Computed values

With band alignment (HSE06, as a correction to r2SCAN+rVV10), we obtain for the (10-14) surface of calcite-type GaBO3 (space group R-3c) (against: GaAs) a barrier for electrons from GaAs by HSE06 of 0.85 eV, a barrier for holes from GaAs by HSE06 of 4.06 eV and a limiting barrier from GaAs by HSE06 of 0.85 eV.

With band alignment (HSE06, as a correction to r2SCAN+rVV10), we obtain for NaCaBiCl6(2-1-12) surface (space group P312, #149) (against: GaAs) a barrier for electrons from GaAs by HSE06 of 0.70 eV, a barrier for holes from GaAs by HSE06 of 2.59 eV and a limiting barrier from GaAs by HSE06 of 0.70 eV.

Calculations on the (10-11) surface of LuBiCl6 (space group R-3) (against: GaAs) with band alignment (HSE06, as a correction to r2SCAN+rVV10) yield a barrier for electrons from GaAs by HSE06 of 0.79 eV, a barrier for holes from GaAs by HSE06 of 2.40 eV and a limiting barrier from GaAs by HSE06 of 0.79 eV.